Calculated properties

Task: estimate the r2SCAN result for Lu$_{3}$As$_{2}$Bi [P$\bar{3}$m1].
Answer: E$_{f}$ -1.42 eV/atom

Task: estimate the r2SCAN result for NaScSe2 [P-3m1].
Answer: E$_{f}$ -1.83 eV/atom

Q: What does optB88-vdW give for Na$_{2}$HfCl$_{4}$Br$_{2}$ [I4/m]?
A: The E$_{f}$ is -1.99 eV/atom.

Q: What does PET-OMat-S (machine-learned potential) give for MoPdGa [P-6m2]?
A: The E$_{f}$ is -0.07 eV/atom.

Task: estimate the PBEsol result for ScIr$_{2}$Ga$_{4}$ [R$\bar{3}$m].
Answer: E$_{f}$ -0.63 eV/atom

Task: estimate the PBEsol result for Ti$_{5}$Si [R32].
Answer: E$_{f}$ -0.33 eV/atom

Task: estimate the vdW-DF2 result for K$_{2}$WO$_{2}$F$_{4}$ [C2/m].
Answer: E$_{f}$ -2.84 eV/atom

Q: What does PET-OMAD-S (machine-learned potential) give for Hf$_{3}$NbN$_{4}$ [I4/mmm]?
A: The E$_{f}$ is -1.76 eV/atom.

Q: What does vdW-DF-cx give for Ta$_{3}$S$_{2}$ [I4/mmm]?
A: The E$_{f}$ is -0.80 eV/atom.

Q: What does rMS-RPBEl give for Mg$_{4}$TeO$_{7}$ [R3]?
A: The E$_{f}$ is -1.25 eV/atom.

Task: estimate the PBEsol result for Cd$_{4}$MgHgSe$_{5}$Te [Cm].
Answer: E$_{f}$ -0.56 eV/atom

Q: What does PET-MAD-S 1.6 (machine-learned potential) give for Rb$_{3}$YI$_{6}$ [R$\bar{3}$]?
A: The E$_{f}$ is -1.85 eV/atom.

Task: estimate the optB88-vdW result for InGaTe$_{3}$ [P2$_{1}$/m] (remark: doubtful: it includes the strain energy of another functional's geometry).
Answer: E$_{f}$ -0.20 eV/atom

Q: What does vdW-DF3-opt1 give for YFCl$_{2}$ [P6$_{3}$/mmc]?
A: The E$_{f}$ is -3.12 eV/atom.

Q: What does r2SCAN give for CaCdF$_{4}$ [P4/mmm] (superlattice with 1/1 periodicity)?
A: The E$_{f}$ is -3.37 eV/atom.

Task: estimate the SevenNet-0 (machine-learned potential) result for Y2OS2 [Ibam].
Answer: E$_{f}$ -2.59 eV/atom

Q: What does PBEsol give for Pd$_{4}$CuSi$_{3}$ [P4/mmm]?
A: The E$_{f}$ is -0.39 eV/atom.

Task: estimate the PBEsol result for InGaBAlP4 [Pm].
Answer: E$_{f}$ -0.19 eV/atom

Task: estimate the LAK result for La2PtAu [R3m].
Answer: E$_{f}$ -1.16 eV/atom

Task: estimate the PET-OMat-S (machine-learned potential) result for Ti3Ni2Ga [P4/mmm].
Answer: E$_{f}$ -0.39 eV/atom

Task: estimate the PET-OMAD-S (machine-learned potential) result for rhombohedral LaTiP2 [#166].
Answer: E$_{f}$ -1.26 eV/atom

Task: estimate the PBEsol result for AuInGa$_{2}$ [P4/mmm].
Answer: E$_{f}$ -0.05 eV/atom

Q: What does HSE06+D3(BJ) give for Nb$_{4}$TeS [Imma]?
A: The E$_{f}$ is -0.61 eV/atom.

Task: estimate the optB86b-vdW result for SrCaAuGa [R3m] (remark: doubtful: it includes the strain energy of another functional's geometry).
Answer: E$_{f}$ -0.52 eV/atom

Q: What does HSE06 give for CsKPdCl4 [Pmmm]?
A: The E$_{f}$ is -1.57 eV/atom.

Task: estimate the r2SCAN result for HfZr$_{3}$Ga$_{2}$ [Fmm2].
Answer: E$_{f}$ -0.52 eV/atom

Q: What does SevenNet-l3i5 (machine-learned potential) give for orthorhombic Hf8TeSeS2 [Imm2, #44]?
A: The E$_{f}$ is -0.81 eV/atom.

Q: What does MS2 give for InTiGa$_{2}$ [P4/mmm]?
A: The E$_{f}$ is -0.26 eV/atom.

Q: What does PBEsol give for Ag$_{3}$CuNi$_{2}$Sn$_{2}$ [Amm2]?
A: The E$_{f}$ is 0.04 eV/atom.

Task: estimate the HSE06 result for Cu2HgIn2SeS4 [Cm].
Answer: E$_{f}$ -0.54 eV/atom

Task: estimate the PET-OMAD-S (machine-learned potential) result for Cs$_{2}$Li$_{2}$SeTe [P4mm].
Answer: E$_{f}$ -1.14 eV/atom

Task: estimate the HSE06 result for Y$_{6}$BiO$_{12}$ [R$\bar{3}$].
Answer: E$_{f}$ -3.05 eV/atom